We ran r2SCAN+rVV10 on Tl2NbOF5 in I4mm and found that its formation energy is -2.70 eV per atom.

Experiment gives MnTe (P63/mmc) a cohesive energy of 585 kJ/mol (heats of formation). Experiment gives MnTe (hexagonal, P63/mmc) a density of 6 g/cm³ (298 K). When zinc blende MnTe is calculated with r2SCAN+rVV10, the density is 4.91 g/cm³ and the cohesive energy is 3.52 eV/atom.

We ran r²SCAN on BaCdSn in No. 194 and found that its bulk modulus is 35 GPa.

When Na3Lu2Nb3O12 in No. 230 is calculated with HSE, the theoretical least direct gap is 6.09 eV, the density is 5.00 g/cm³ and the energy above competing phases is 33 meV/atom.

We ran r2SCAN+rVV10 on RbCu2TaSe4 in No. 40 and found that its formation energy is -0.85 eV per atom.

We ran PBE0 on MgBeO2 in No. 122 and found that its net magnetic moment is 0.00 μB per atom.

When GdSBr in No. 14 is calculated with r2SCAN+D3, the volume is 26.2 Å³ per atom.

When szmikite (MnSO4·H2O) is calculated with r2SCAN+U+rVV10, the net magnetic moment is 0.00 μB per atom.

When kagome metal CsTi3Bi5 is calculated with r2SCAN+rVV10, the bulk modulus is 32 GPa.

We ran r²SCAN on BaCu3Au2 in P6/mmm and found that its net magnetic moment is 0.00 μB per atom.

When rutile-type PdF2 in P42/mnm (element: Pd) is calculated with r2SCAN+U+V, the mean U by linear response in r2SCAN is 4.75 eV and the mean V to the ligands by linear response in r2SCAN is 1.09 eV.

When LuYCl6 in No. 5 is calculated with r2SCAN+rVV10, the density is 3.40 g/cm³, the energy above competing phases is 10 meV/atom and the cohesive energy is 4.75 eV/atom.

We ran r2SCAN+D4 on C3O3N3Cl3 in C2 and found that its density is 1.97 g/cm³ and its energy above competing phases is 314 meV/atom.

When Zr4NbGa3 in No. 140 is calculated with GGA-PBE, the bulk modulus is 119 GPa.

When PrBi6Te in Pm is calculated with r²SCAN, the volume is 34.5 Å³ per atom.

When HoScO2Cl2 in P21/m is calculated with r2SCAN+rVV10, the shear modulus is 31.3 GPa and the Young's modulus is 76.8 GPa.